r²SCAN predicts that LuYO3 [P21/m] (on the lattice of LaYO3) has a lowest Γ-point phonon frequency excluding acoustic modes (imaginary reported as negative) of -55.32 cm⁻¹, a mean electronic dielectric constant ε_∞ of 3.285 and a long-wavelength index of refraction (isotropic average) of 1.812.